an adlayer of atomic I on Si-terminated C54-TiSi2(111), 1.36 nm² cell
functional: rev-vdW-DF2
remark: the surface itself rearranges; at best metastable in rev-vdW-DF2
WF at 8.8 per nm²: 4.97 eV
Bader net charge per adsorbed species (mean) at 8.8/nm²: -0.35 e

gas-phase reaction Mo(OMe)5 → Mo(OMe)4 + OMe
functional: a collision-limit estimate on ωB97M(2)//PBE0-D3(BJ)
remark: not checked against measurements; a ground state's spin is unsure
log10 of the upper-bound first-order rate constant (s⁻¹) in the high-pressure limit at 200 °C: -15.4
log10 of the upper-bound first-order rate constant (s⁻¹) in the high-pressure limit at 300 °C: -9.6
log10 of the upper-bound first-order rate constant (s⁻¹) in the high-pressure limit at 400 °C: -5.6

thermal ALD of RhSi on Si-terminated MnP-type RhSi(011) (axes b < a < c) from [RhCl(PF3)2]2, then SiCl4, then H2, doses: 10 Pa for 2 s then 100 Pa for 10 s then 100 Pa for 10 s, with 5 s purges
functional: a mean-field microkinetic model on r²SCAN+rVV10//rev-vdW-DF2 (worse than guessing on published processes)
remark: this model missed its lab check; growth from the precursor alone may be false; saturation is unsure, as dense layers rebuild the surface; self-limited growth, off the film's composition
net Rh atom uptake per ALD cycle at 400 °C: 9.8 atoms/nm²
net Si atom uptake per ALD cycle at 400 °C: 0.00 atoms/nm²

P at the Σ11 (113)[1-10] symmetric tilt grain boundary in fcc Ir, substituting for Ir, 1.17 solute atoms per nm²
functional: r²SCAN + Landauer transport
remark: this method missed its lab check on pure metals' clean boundaries; may not be converged
additional specific resistance due to the solute: 0.076 fΩ m²
AR: 0.360 fΩ m²
mean electron reflectivity: 42.3 %
area-normalized Landauer conductance: 1.175 ×10¹⁵ S/m²

reaction Al(CH3CH(CH2)CH3)3Cl* + ScCp2* → Sc(CH3CH(CH2)CH3)Cp2* + Al(CH3CH(CH2)CH3)2Cl* on Al/Sc-terminated Al3Sc(111)
functional: RPBE//rev-vdW-DF2
transition-state energy relative to the separately adsorbed reactants: 1.82 eV

a-InGaZnO4 (cooling rate 270 K/ps), O atom (bonded to 2 In and 2 Zn; 3.41 Å from the defect) at an O vacancy holding one H (charge +1; as H on metal; the missing O was bonded to 2 In and 2 Ga; nearest metals Ga at 1.9 Å, In at 2.2 Å, Ga at 2.6 Å, In at 2.8 Å and In at 3.5 Å)
functional: HSE06 on r²SCAN geometries
remark: such values missed their lab check; a learned potential made the glass; the sign means little, as η is near 1
C_Q(¹⁷O): 2.92 MHz

a-Ta2O5 (4.7 OH/nm²), reaction [C2H5O]* + Ru(tmm)(CO)3 → [C2H5O]Ru(tmm)(CO)2* + CO (Ru(tmm)(CO)3 = tricarbonyl(trimethylenemethane)ruthenium) at a full inhibitor layer of ethanol (bound by EtOH + OH* → C2H5O* + H2O; 4.7 per nm²), less one molecule per cell,, 1.27 nm² cell, gas at 10 Pa
functional: transition-state theory on optB88-vdW//r²SCAN+rVV10
remark: not checked against measurements; an unconfirmed saddle; one patch of a glass that a learned potential made; the slab has a lower form; with estimated vibrations
log10(net TOF / s⁻¹) at 150 °C, without competing reactions: -13.4
log10(net TOF / s⁻¹) at 250 °C, without competing reactions: -11.1
log10(net TOF / s⁻¹) at 350 °C, without competing reactions: -9.5

cubic Mo (Im-3m, cubic), self-supporting film (orientation (111), thickness 0.73 nm), 8 atomic layers, with 5.8 N atoms/nm² adsorbed in an ordered layer on the top face, 300 K, current along [1-21]
functional: RPBE on rescaled r²SCAN geometries
remark: not checked against measurements
ballistic electrical conductance per unit width with a rigid -0.2 eV shift of the Fermi level: 6.26 G₀/nm
ballistic electrical conductance per unit width with a rigid -0.1 eV shift of the Fermi level: 5.96 G₀/nm
ballistic electrical conductance per unit width with a rigid +0.1 eV shift of the Fermi level: 3.97 G₀/nm
ballistic electrical conductance per unit width with a rigid +0.2 eV shift of the Fermi level: 5.10 G₀/nm